First-principles data

At the PBEsol level, a neutral missing Al atom (site 3 of 5) in ScAl₅N₆ [No. 156] (48-site supercell) shows a net magnetic moment of the simulation cell (spin only) of 1 μB and a largest single-site spin moment (m_max) of 0.481 μB.